Computed values

Crystal	Space group	System	Method	Result
Sc6Bi2SbS3	C2/m, no. 12	-1.6% axial strain in the [010] direction	HISS	density of states within about 0.4 eV of the Fermi energy 0.354 states/eV per atom; E_strained − E_unstrained 2.020 meV/atom; uniaxial tensile stress (negative in compression) -1.917 GPa
MgZn2O3	P63mc, no. 186	-	DFT (PBEsol)	volume per atom 12 Å³ per atom